First-principles data

r2SCAN meta-GGA predicts that ZnPdBr<sub>6</sub> [C2/m] has a r2SCAN band gap without spin-orbit coupling of 0.55 eV.